Simulation summary

compound & symmetry & case & theory & remark & E_surf [J/m^2] \\
\hline
trigonal PdAuIn2(10-10) surface & No. 164 & - & RPBE & - & 0.5 \\
Zn2Sn2AsP3 & C2 & (40-1) surface & DFT-r2SCAN & - & 0.8 \\
orthorhombic calcium magnesium silicide(112) surface & No. 62 & - & DFT-PBEsol & - & 0.9 \\
Mo13O33 & C2 & (20-1) surface & DFT-r2SCAN & - & 0.8 \\
cadmium ferrite (CdFe2O4) & - & (210) surface & r2SCAN+U+rVV10 & may be polar & 1.6 \\
tetragonal Sm5TlGa2(001) surface & No. 140 & - & DFT-r2SCAN & - & 1.0 \\
monoclinic Mn2Ge3O8(31-1) surface & No. 12 & - & r2SCAN+U & - & 0.9 \\
orthorhombic Hf2CuSi4(171) surface & No. 63 & - & DFT-PBEsol & - & 1.9 \\